First-principles data

Nb8Pd, (001) film, about 14 Å thick ({110} on the underlying cubic axes), with Zr for the outermost Nb; LDA; calculated bandgap energy: 0.00 eV
CrO2Sn (P63/mmc), neutral vacancy on the Sn sublattice (V_Sn), 32 atoms per supercell; r²SCAN; average outward relaxation of the first-neighbor shell around the defect: 0.090 Å; maximum host-atom displacement: 0.090 Å
Ag2BiF8Sr (P-1), neutral Bi-on-Ag antisite defect (Bi_Ag), 36-atom supercell, referenced to the pure elements; r2SCAN-L (remark: doubtful: it includes the strain energy of another functional's geometry); formation energy E_f: -4.85 eV
F3Ir (R-3c), (11-20) surface, 9.9 Å thick film; PBEsol; valence band maximum below the vacuum level: 6.80 eV